Simulation summary

We ran DFT-r2SCAN on Zr6SnSi2 [Immm] and found that its average volume per atom is 20.7 A^3/atom.